Simulation summary

the nickel vanadium oxide Ni<sub>3</sub>VO<sub>5</sub> in Pbcm was studied in r2SCAN+U, where its density equals 5.68 g/cm^3 and its energy above the lowest-energy combination of other phases equals 23 meV per atom.
Within DFT-r2SCAN, the manganese molybdenum silicide Mn<sub>2</sub>MoSi in Fm-3m is found to have a shear modulus G of 140 GPa and a Young's modulus E of 362 GPa.